{"compound": "H–Si(111) (one Si–H bond per surface Si)", "system": "band of the N-C stretch of CH3 bonded to N (mixed with the C-C stretch of CH3 bonded to C; 3 modes per cell) at the reacting site after the step Si-H* + Hf(NEtMe)4 → Si-Hf(NEtMe)3* + HNEtMe, cell area 1.2 nm²", "method": "r²SCAN+rVV10", "remark": "the product may have lower forms", "min. harmonic freq. in the band [cm^-1]": 984, "maximum harmonic wavenumber among the band's modes [cm^-1]": 993, "harmonic frequency (E ⊥ surface) [cm^-1]": 993, "harmonic frequency for in-plane polarization [cm^-1]": 985}
{"compound": "hydroxylated monoclinic HfO2(-111) slab carrying 2.3 bridging and 2.3 terminal OH groups per square nanometer", "system": "band of the antisymmetric C-H stretch of CH3 bonded to C (2 modes per cell) at the reacting site after the step O-H* + ZnEt2 → O-ZnEt* + C2H6, cell area 1.3 nm²", "method": "r²SCAN+rVV10", "remark": "such values missed their lab check in r2SCAN+rVV10; the product may have lower forms", "min. harmonic freq. in the band [cm^-1]": 3032, "maximum harmonic wavenumber among the band's modes [cm^-1]": 3039}
{"compound": "H-saturated Ge(100)-2×1 (two H per dimer, one on each Ge)", "system": "band of the rock of CH3 bonded to N (mixed with the antisymmetric deformation of CH3 bonded to N; the highest in wavenumber of 3 such; 3 modes per cell) at the reacting site after the step Ge-H* + Hf(NMe2)4 → Ge-Hf(NMe2)3* + HNMe2, cell area 1.3 nm²", "method": "r²SCAN+rVV10", "remark": "the product may have lower forms", "min. harmonic freq. in the band [cm^-1]": 1283, "maximum harmonic wavenumber among the band's modes [cm^-1]": 1287}
{"compound": "a-SiO2 surface at a coverage of 4.1 OH/nm²", "system": "band of the Si-O stretch of OH bonded to Si (mixed with the motion of the slab's own bonds; bend of OH bonded to Si; 6 modes per cell) at the reacting site before the step O-H* + O-MoCl4* → (O)2MoCl3* + HCl (earlier: MoCl5 binds at O-H and loses Cl as HCl), cell area 1.5 nm²", "method": "r²SCAN+rVV10", "remark": "such values missed their lab check in r2SCAN+rVV10; one small patch, and a learned potential made the glass", "min. harmonic freq. in the band [cm^-1]": 920, "maximum harmonic wavenumber among the band's modes [cm^-1]": 1014}
{"compound": "NH2/H-terminated AlN(10-10) (one NH2 on each surface Al, one H on each surface N)", "system": "band of the bend of NH bonded to three Al (the higher in wavenumber of 2 such; 2 modes per cell) at the reacting site before the step N-H* + SiMe3(NMe2) → N-SiMe3* + HNMe2, cell area 0.9 nm²", "method": "r²SCAN+rVV10", "min. harmonic freq. in the band [cm^-1]": 982, "maximum harmonic wavenumber among the band's modes [cm^-1]": 1014}
{"compound": "a-Ta2O5 surface at a coverage of 4.7 OH/nm²", "system": "band of the O-H stretch of OH bonded to Ta (3 modes per cell), cell area 1.3 nm²", "method": "r²SCAN+rVV10", "remark": "such values missed their lab check in r2SCAN+rVV10; one small patch, and a learned potential made the glass", "min. harmonic freq. in the band [cm^-1]": 3818, "maximum harmonic wavenumber among the band's modes [cm^-1]": 3843}
{"compound": "hydroxyl-terminated α-Al2O3(0001) (15.3 μ-OH/nm²)", "system": "band of the bend of OH bonded to two Al (the highest in wavenumber of 3 such; 4 modes per cell) at the reacting site before the step O-H* + O-HfCl3* → (O)2HfCl2* + HCl (earlier: HfCl4 binds at O-H and loses Cl as HCl), cell area 1.4 nm²", "method": "r²SCAN+rVV10", "remark": "such values missed their lab check in r2SCAN+rVV10", "min. harmonic freq. in the band [cm^-1]": 918, "maximum harmonic wavenumber among the band's modes [cm^-1]": 981, "harmonic frequency (E ⊥ surface) [cm^-1]": 941, "harmonic frequency for in-plane polarization [cm^-1]": 947}
{"compound": "a-Si3N4 surface (4.3 NH2 nm⁻², 4.3 NH nm⁻²)", "system": "band of the N-H stretch of hydrogen-bonded NH bonded to two Si (2 modes per cell), cell area 1.2 nm²", "method": "r²SCAN+rVV10", "remark": "such values missed their lab check in r2SCAN+rVV10; one small patch, and a learned potential made the glass", "min. harmonic freq. in the band [cm^-1]": 3439, "maximum harmonic wavenumber among the band's modes [cm^-1]": 3458}
{"compound": "bare Ru(0001)", "system": "band of the antisymmetric C-H stretch of CH3 bonded to N (the lower in wavenumber of 2 such; 4 modes per cell) at the reacting site after the step Hf(NMe2)4 → Hf(NMe2)3* + NMe2*, 1.0 nm² cell", "method": "r²SCAN+rVV10", "remark": "such values missed their lab check in r2SCAN+rVV10; the product may have lower forms", "min. harmonic freq. in the band [cm^-1]": 2945, "maximum harmonic wavenumber among the band's modes [cm^-1]": 2957}